a near-interface dangling-bond defect on a Si atom bonded to three O atoms, in SiO2 on the polar (0001)/(000-1) surfaces of 4H-SiC (4.6 Å into the amorphous SiO2 from interface 1, the Si face, (0001), of 4H-SiC against SiO2, total charge 0, reaction: Si-H + NH3 → Si-NH2 + H2) was studied in r2SCAN (remark: one path at one site in one model; an end point may not be fully relaxed; the path dips below its start; not checked against measurements), where its relative energy of the initial configuration (zero: neutral passivated defect alone + gaseous NH3) equals 0.00 eV.